DFT results

r2SCAN meta-GGA gives Al4N2AsSb [Pmm2] (+2% biaxial strain in the (100) plane) (remark: doubtful: the k-mesh, or the interpolation on it, may be too coarse) an E_strain of 5.874 meV atom⁻¹ and a mean biaxial stress (tension positive) of 1.331 GPa. PET-MAD-S 1.6 (machine-learned potential) predicts that SrCaMg4O6 [C2/m] (+1% biaxial strain in the (001) plane) has an E_strain of 2.041 meV atom⁻¹ and a mean biaxial stress (tension positive) of 2.732 GPa.